First-principles data

cubic scandium oxide, Cl atom occupying an O lattice site (ClO) by r2SCAN -> distance from the Cl atom to its nearest neighbour, Sc (charge 0) 2.36 Å, displacement of the Cl atom from the lattice site (charge 0) 0.29 Å, distance from the Cl atom to its nearest neighbour, Sc (charge -1) 2.37 Å, displacement of the Cl atom from the lattice site (charge -1) 0.28 Å
*CH3N → *CH3 + *N over Ru(10-11) by optB88-vdW//rev-vdW-DF2 (remark: the same calculation in rev-vdW-DF2 missed its lab check) -> activation barrier from the adsorbed reactant 1.70 eV
amorphous SiBCN with 8% H (modelled as Si28B24N54C8H10), one H2 molecule, at one cell's bottleneck, in a ring of 8 Si, 3 B and 11 N atoms, centred 1.91 Å from the nearest atom of the undisturbed glass, closest contact H to H 1.86 Å by r²SCAN+rVV10 (remark: not checked against measurements; the glass is a bond-switching model; for the intact gas, which may also react with the glass) -> barrier to permeation (highest point of the easiest path through the glass, relative to the free gas) 0.31 eV, barrier to diffusion (highest point of the easiest path through the glass, relative to the lowest site) 0.51 eV, zero-point correction to the barrier to permeation 0.13 eV
diamond cubic Si [Fd-3m], B on Si's site next to interstitial C, charge 0, spin 1/2, about C2v symmetry, nucleus: Si with 4 Si at 2.35 to 2.36 Å, 5.41 Å from the atom with the most spin, mean of 4 alike by r²SCAN on HSE06 geometries -> net spin on the atom (in its Voronoi cell) 0.010 electrons
bare, unpassivated (10-10) AlN, S atom (bonded to H and C, and to Al of the surface) of intact adsorbed EtSH, adsorbed at an areal density of 1.08/nm² by PBEsol ΔSCF on r²SCAN+rVV10 geometries (remark: its lab check passed, but had no case like this; at best metastable, as a reacted form is lower) -> core-level S 2p3/2 binding energy (from the vacuum level of the adsorbate-free surface, calibrated to one measured line) 169.33 eV
SiMe2(OMe)2 adsorbed on α-cristobalite SiO2(101) with 4.9 single silanols per nm², intact molecule, surface coverage 0.61 nm^-2 by r²SCAN+rVV10 (remark: this method missed its lab check) -> adsorption energy (negative if bound) -1.06 eV
polar o-Hf0.5Zr0.5O2 with 12.5% of the cations replaced by Te, zero stress, single Hf14Zr14Te4O64 SQS cell, homogeneous polarization switching with polar and spacer layers interchanged by r²SCAN+rVV10 (remark: this method missed its lab check; another path to the same state is lower; real films switch at far lower fields) -> intrinsic coercive field from the path's steepest slope (forward) 18.2 MV/cm, intrinsic coercive field from the path's steepest slope (backward) 15.8 MV/cm
gas-phase ion-pair formation e⁻ + Sr(allyl) → Sr⁺ + allyl⁻ + e⁻ by r²SCAN-D4//ωB97X-D3(BJ) (remark: not checked against measurements) -> thermochemical threshold energy at 0 K 6.87 eV
the gas-phase reaction ZnH(CF3) → ZnH + CF3 by a collision-limit estimate on r²SCAN-D4//PBE0-D3(BJ) (remark: not checked against measurements) -> log10 of an upper bound on the high-pressure rate constant in s⁻¹ (200 °C) -13.5, log10 of an upper bound on the high-pressure rate constant in s⁻¹ (300 °C) -8.1, log10 of an upper bound on the high-pressure rate constant in s⁻¹ (400 °C) -4.3
[Cu(C2H3N3)2]⁺ dissolved in water, linear, singlet, ligand bound by 2 ring N, protonated at ring N ×2; ligand, in any protonation state: 1,2,4-triazole by B3LYP-D4/C-PCM with no outer waters -> bond length from Cu to the ligand's ring N 1.894 Å
isolated system of one neutral aluminum atom and one neutral tin atom, lowest-energy electronic solution found, head-on encounter, energy as ECM by scalar-relativistic CCSD(T) (remark: not checked against measurements; the basis may hold a barely bound electron too tightly) -> distance of closest approach (at 3000 eV) 0.3626 Å
TiN(111) surface with a full O monolayer at bulk-continuation N sites, one in three O present as O-H, reaction O-H* + MoOCl4 → O-MoOCl3* + HCl, cell footprint 0.93 nm², gas pressure set to 10 Pa by transition-state theory on rev-vdW-DF2//r²SCAN+rVV10 (remark: this method missed its lab check on sticking probabilities; a lower path may exist; with estimated vibrations) -> log10 of the reverse rate constant in s⁻¹ (250 °C) 10.3, log10 of the reaction probability per collision (250 °C) 0.0
Mo(110) with half a monolayer of O adsorbed at three-fold hollows in a (2×1) pattern, C atom (bonded to H, C and S; one of 2 alike) of intact adsorbed thiophene, adsorbed at an areal density of 0.89/nm² by r²SCAN on r²SCAN+rVV10 geometries -> Bader charge of C (ground state) -0.41 e, Bader charge of C (with the core hole, counting its charge) -1.30 e, adsorbate's gain of Bader electrons with the core hole (which overstates the charge transfer) 0.62
first transition state in the aqueous cleavage of the Si-O bond of Si(OH)3-OH by water, 3 further explicit waters, in pure water, associative path; at this point: Si-O forms by B3LYP-D4/C-PCM -> Si-O distance (bond to the leaving group) 1.682 Å, magnitude of the imaginary frequency 152 cm-1, Si-O distance (forming bond) 2.264 Å, angle between the forming bond and the bond to the leaving group 178 degrees
alpha-silicon nitride [P31c, No. 159], Li at an interstitial site (Li_{i}), μi = μi(pure element) for every species by HSE06 (remark: a lower state may be missing; not checked against measurements) -> formation energy with Fermi level in mid gap -0.37 eV, most stable charge with Fermi level in mid gap 1 e, formation energy with Fermi level at valence band top (charge +1) -3.43 eV
cyclo[CH(SiI3)CHCHCHCH]* on Ru/Si-terminated CsCl-type RuSi(110) by rev-vdW-DF2 (remark: this method missed its lab check) -> adsorption energy (negative if bound) -1.60 eV, formation energy (against HI(g), SiH4(g), CH4(g) and H2(g)) 2.21 eV
*CHCHCHO → *CCHCHO + *H over Cu(111) by rev-vdW-DF2 -> C-H distance in the transition state (breaking bond) 1.74 Å, magnitude of the transition state's imaginary frequency (rigid slab) 874 cm-1, net Bader charge on the adsorbate in the transition state -0.81 e, zero-point correction to the forward barrier -0.16 eV
amorphous organosilica (SiCOH) with a quarter of its siloxane linkages replaced by Si-CH2-Si (represented by Si32C16O48H32), reaction Si-O + H2 → Si-H + H-O of one molecule with one Si-O bond, mean from a sample of 3 typical bonds by rev-vdW-DF2 on r²SCAN+rVV10 geometries (remark: barely checked against measurements; the glass is a bond-switching model; probably about 0.2 eV too low, to judge by coupled cluster on molecules) -> transition-state energy (relative to the free gas and the empty glass) 2.70 eV, activation barrier (from the molecule's lowest state beside the bond) 2.78 eV
tetragonal (P42/nmc) Hf0.5Zr0.5O2 doped with Sn on 6.25% of the cation sites, plus uncompensated vacancies on 1.56% of the O sites, stress-free, Hf15Zr15Sn2O63 SQS supercell, one configuration by r²SCAN+rVV10 (remark: not checked against measurements) -> calculated band gap (counting any defect levels) 3.22 eV
amorphous InGaZnO_x (In/Ga/Zn molar ratio 3/1/2), O atom (neighbours Ga at 1.85 Å (which has 5 O), Zn at 1.97 Å (4 O), Zn at 2.02 Å (4 O), In at 2.25 Å (4 O); 2.87 Å from the defect) at an O vacancy (charge 0; the missing O was bonded to 2 In and 1 Ga; nearest metals In at 1.5 Å, In at 1.6 Å, Ga at 2.9 Å, Ga at 3.1 Å and In at 3.4 Å) by HSE06 ΔSCF on r²SCAN geometries (remark: not checked against measurements; a learned potential made the glass; it may ionize in a larger cell; includes a lasting rearrangement of the glass) -> core-level O 1s binding-energy shift (relative to its element's mean in the defect-free film) -0.17 eV
Ru(CH3C(O)CC(CH3)O)(acac)(CO)2 adsorbed on Al-terminated RuAl(100), acac: acetylacetonate by rev-vdW-DF2 (remark: a bond is so stretched that an adsorbate may be little more than its pieces) -> longest Ru-C bond length within the adsorbate 1.85 Å
wurtzite Al0.75Sc0.25N with La on 8.33% of the cation sites, (0001) film at +1% biaxial strain, one quasi-random Al32Sc12La4N48 cell, single domain by r2SCAN (remark: not checked against measurements) -> piezoelectric constant e33 2.42 C/m², piezoelectric constant e31 -0.59 C/m², piezoelectric constant e15 -0.35 C/m², piezoelectric constant e31,f of a clamped film -1.87 C/m²
C dangling bond back-bonded to three Si atoms near the interface of SiO2 on the polar faces of 4H-SiC (model 3), 1.0 Å into the 4H-SiC from its (000-1) carbon-face interface with SiO2 (interface 2) by TASK (remark: one site in one model; shallow levels aren't counted) -> stable charge with the Fermi level at the VBM of 4H-SiC 0.00 e, stable charge with the Fermi level at the CBM of 4H-SiC -1 e
the gas-phase silylation Ru(acac)2(CO)2 + Si2H6 → Ru(SiH3)(acac)(CO)2 + SiH3OC(CH3)(CHC(CH3)(O)), acac: acetylacetonate by r²SCAN-D4//ωB97X-D3(BJ) (remark: not checked against measurements; part of the path wasn't followed, so the barrier may be higher; a far lower saddle may exist) -> activation enthalpy at 298 K (from separated reactants, singlet path) 138.6 kJ/mol